{"compound": "MoHCp(CO)3 adsorbed on Mo(110)", "method": "r2SCAN+rVV10//rev-vdW-DF2", "remark": "the same calculation in rev-vdW-DF2 missed its lab check; some starts fell apart, so it may be short-lived", "chemisorption or physisorption energy (negative if bound) [eV]": -5.98, "formation energy relative to Mo(s), CH4(g), H2O(g) and H2(g) [eV]": 6.92}
{"compound": "HfCl4 on the (101) surface of α-cristobalite SiO2 carrying 4.9 Si–CH3 groups per nm²", "system": "molecular adsorption, coverage 0.61 nm⁻²", "method": "CCSD(T)-corrected RPA+rSE//r2SCAN+rVV10", "remark": "not checked against measurements", "E_slab+ads − E_slab − E_ads,free [eV]": -0.31}
{"compound": "SiF4* on Si-terminated NiSi2(111)", "method": "RPBE//rev-vdW-DF2", "remark": "the same calculation in rev-vdW-DF2 missed its lab check", "chemisorption or physisorption energy (negative if bound) [eV]": 0.08, "formation energy taking HF(g), SiH4(g) and H2(g) as reference states [eV]": -4.55}
{"compound": "W(NtBu)2(NMe2)2 adsorbed on Si0.5Ge0.5(100)-(2×1), with one H on each dimer atom", "system": "coverage 0.41 per nm², intact", "method": "RPBE-D3//r2SCAN+rVV10", "remark": "not checked against measurements; one random arrangement of the alloy", "E_slab+ads − E_slab − E_ads,free [eV]": -0.67}